Nb4CrN5 [I4/m] by DFT-PBEsol -> c13 182.3 GPa, c33 660.7 GPa, c44 107.8 GPa, largest local spin magnetic moment μ_spin 2.304 μB, polycrystalline Poisson's ratio ν (Hill average) 0.336, isotropic aggregate VP 7.671 km s⁻¹